transition-state theory on HSE06-D3(BJ)//r2SCAN+rVV10 gives the reaction SiH2CH3* + H* → SiH2* + CH4(g) (elimination from an adsorbed fragment; the group's CH3 leaves with the other site's H) at neighbouring atoms of two dimers in one row (Ge-SiH2CH3 and Ge-H) on 2×1-reconstructed Ge(001), otherwise H-terminated (2.56 nm² cell) (remark: not checked against measurements; a lower path may exist; a spin crossing wasn't calculated; a state with two lone dangling bonds may have a lower, spin-polarized form) a common logarithm of the reaction rate constant over the barrier (s⁻¹) at T = 300 °C of -8.8, a common logarithm of the reaction rate constant over the barrier (s⁻¹) at T = 400 °C of -5.6 and a common logarithm of the reaction rate constant over the barrier (s⁻¹) at T = 500 °C of -3.3.
transition-state theory on RPBE//r2SCAN+rVV10 predicts that the reaction O-H* + O-ZrCl3* → (O)2ZrCl2* + HCl (later ligand exchange; following O-H* + ZrCl4 → O-ZrCl3* + HCl; the grafted Zr is bonded to one O and two OH of the surface) on hydroxylated hexagonal La2O3(0001) at a coverage of 10.0 OH per nm² (1.20 nm² cell) (remark: r2SCAN+rVV10 missed its lab check on barriers; a lower path may exist; may be largely strain; other bonds change too; the products lie above the transition state) has a common logarithm of the reaction rate constant over the barrier (s⁻¹) at T = 100 °C of -6.9, a common logarithm of the reaction rate constant over the barrier (s⁻¹) at T = 200 °C of -2.6, a common logarithm of the reaction rate constant over the barrier (s⁻¹) at T = 300 °C of 0.2 and a common logarithm of the reaction rate constant over the barrier (s⁻¹) at T = 400 °C of 2.2.
transition-state theory on ωB97M-V//r2SCAN+rVV10 gives the ligand transfer F* + Ti(NMe2)4 → NMe2* + TiF(NMe2)3, which hands NMe2 to a top Hf atom (originally bonded to 6 F) on HfF4(100) (1.52 nm² cell) (remark: r2SCAN+rVV10 missed its lab check on barriers; a higher saddle may lie on the way; a lower path may exist; the products lie above the transition state) a log10(k/s⁻¹) from the adsorbed state at 150 °C of 10.3, a log10(k/s⁻¹) from the adsorbed state at 250 °C of 10.9 and a log10(k/s⁻¹) from the adsorbed state at 350 °C of 11.2.
transition-state theory on RPBE//r2SCAN+rVV10 predicts that the reaction O-InCl2* + H2O → O-InCl(OH)* + HCl (co-reactant's ligand exchange; following O-H* + InCl3 → O-InCl2* + HCl; the grafted In is bonded to one O and one OH of the surface) on hydroxylated In2O3 (bixbyite) (111), 3.4 bridging OH/nm^2 (1.78 nm² cell) (remark: r2SCAN+rVV10 missed its lab check on barriers; a higher saddle may lie on the way; the products lie above the transition state; the saddle may be that of another motion) has a log10(k/s⁻¹) from the adsorbed state at 400 °C of 5.4.
transition-state theory on HSE06-D3(BJ)//r2SCAN+rVV10 predicts that the reaction B-N-H* + Ti(NMe2)4 → B-N-Ti(NMe2)3* + HNMe2 (next cycle's ligand exchange; following N-H* + BCl3 → N-BCl2* + HCl and then N-BCl2* + NH3 → N-BCl(NH2)* + HCl and then N-BCl(NH2)* + NH3 → N-B(NH2)2* + HCl; the grafted B is bonded to one NH of the surface) on NH2/NH-terminated β-Si3N4(0001) (6.0 and 6.0 nm⁻², respectively) (1.50 nm² cell) (remark: r2SCAN+rVV10 missed its lab check on barriers) has a log10(k/s⁻¹) from the adsorbed state at 100 °C of 4.6, a log10(k/s⁻¹) from the adsorbed state at 200 °C of 6.2, a log10(k/s⁻¹) from the adsorbed state at 300 °C of 7.2 and a log10(k/s⁻¹) from the adsorbed state at 400 °C of 7.9.
transition-state theory on r2SCAN+rVV10 predicts that the etch step (*Si)2(*SiBr)SiBr + H2O(g) + H2O(g) → (*Si)2(*SiBr)Si(OH) + HBr(g) + H2O(g) (H2O replacing Br, with a second H2O as the proton's relay) on Br-terminated Si(100)-(2×1) (one Br per dimer atom) (1.18 nm² cell) (remark: this method missed its lab check on barriers; the products lie above the transition state) has a log10(k/s⁻¹) for barrier crossing from the adsorbed state at 25 °C of 0.4, a log10(k/s⁻¹) for barrier crossing from the adsorbed state at 250 °C of 3.5 and a log10(k/s⁻¹) for barrier crossing from the adsorbed state at 600 °C of 5.0.
transition-state theory on HSE06-D3(BJ)//r2SCAN+rVV10 gives the reaction O-H* + Y(MeCp)3 → O-Y(MeCp)2* + MeCpH (first ligand exchange) on hydroxylated α-Al2O3(0001), with 15.3 bridging OH per nm² (1.37 nm² cell) (remark: r2SCAN+rVV10 missed its lab check on barriers) a log10(k/s⁻¹) from the adsorbed state at 100 °C of -5.5, a log10(k/s⁻¹) from the adsorbed state at 200 °C of -1.6, a log10(k/s⁻¹) from the adsorbed state at 300 °C of 1.0 and a log10(k/s⁻¹) from the adsorbed state at 400 °C of 2.8.
transition-state theory on rev-vdW-DF2//r2SCAN+rVV10 gives the reaction O-H* + O-VO(OiPr)2* → (O)2VO(OiPr)* + iPrOH (later ligand exchange; following O-H* + VO(OiPr)3 → O-VO(OiPr)2* + iPrOH; the grafted V is bonded to one O of the surface) on amorphous SiO2 with 4.1 OH per nm² (1.45 nm² cell) (remark: r2SCAN+rVV10 missed its lab check on barriers; one patch of a glass that a learned potential made; the products lie above the transition state) a common logarithm of the reaction rate constant over the barrier (s⁻¹) at T = 100 °C of 4.5, a common logarithm of the reaction rate constant over the barrier (s⁻¹) at T = 200 °C of 6.1, a common logarithm of the reaction rate constant over the barrier (s⁻¹) at T = 300 °C of 7.1 and a common logarithm of the reaction rate constant over the barrier (s⁻¹) at T = 400 °C of 7.8.
transition-state theory on RPBE//r2SCAN+rVV10 predicts that the ligand transfer F* + Hacac → acac* + HF, which hands acac to a top Zn atom (originally bonded to 5 F) on ZnF2(110) (1.65 nm² cell) (remark: r2SCAN+rVV10 missed its lab check on barriers; a lower path may exist; the products lie above the transition state) has a log10(k/s⁻¹) from the adsorbed state at 150 °C of 1.8 and a log10(k/s⁻¹) from the adsorbed state at 250 °C of 4.0.
transition-state theory on rev-vdW-DF2//r2SCAN+rVV10 predicts that the reaction C2H5* + H* → C2H6(g) (recombinative desorption) at two bonded surface atoms (In-C2H5 and P-H) on otherwise clean InP(111)A-2×2 (1.80 nm² cell) (remark: r2SCAN+rVV10 missed its lab check on barriers; a higher saddle may lie on the way) has a common logarithm of the reaction rate constant over the barrier (s⁻¹) at T = 400 °C of 2.1, a common logarithm of the reaction rate constant over the barrier (s⁻¹) at T = 550 °C of 4.1 and a common logarithm of the reaction rate constant over the barrier (s⁻¹) at T = 700 °C of 5.5.
transition-state theory on HSE06-D3(BJ)//r2SCAN+rVV10 predicts that the reaction OH* + EtOH → OEt* + H2O (surface group's replacement) on hydroxylated rutile SnO2(110) with 4.7 terminal OH and 4.7 bridging OH per nm² (1.29 nm² cell) (remark: not checked against measurements; a lower path may exist; sensitive to the slab's thickness) has a log10(k/s⁻¹) from the adsorbed state at 100 °C of 0.2, a log10(k/s⁻¹) from the adsorbed state at 200 °C of 2.9, a log10(k/s⁻¹) from the adsorbed state at 300 °C of 4.7 and a log10(k/s⁻¹) from the adsorbed state at 400 °C of 5.9.
transition-state theory on ωB97M-V//r2SCAN+rVV10 predicts that the reaction O-H* + InMe2(dmp) → O-InMe(dmp)* + CH4 (first ligand exchange; dmp = 3-dimethylaminopropyl) on hydroxylated (0001) surface of wurtzite-type ZnO, bearing 5.6 bridging OH groups per square nanometre (1.08 nm² cell) (remark: r2SCAN+rVV10 missed its lab check on barriers; the polar slab has an unscreened field) has a log10[k(100 °C)/s⁻¹], starting from an intermediate of -1.0, a log10[k(200 °C)/s⁻¹], starting from an intermediate of 1.9, a log10[k(300 °C)/s⁻¹], starting from an intermediate of 3.8 and a log10[k(400 °C)/s⁻¹], starting from an intermediate of 5.2.